Formula & Functional & Remark & Migration energy of the Mn–vacancy pair on Cu sites along [001] [eV] & Migration energy of the Mn–vacancy pair on Cu sites along [15̄0] [eV] & Mn interstitial/interstitialcy migration energy, [001] direction [eV] & Mn interstitial/interstitialcy migration energy, [15̄0] direction [eV] \\
\hline
Mn diffusion along the Σ13 (510)[001] symmetric tilt grain boundary in fcc Cu & DFT (r2SCAN) & this method missed its lab check & 1.22 & 1.76 & 0.90 & 2.02 \\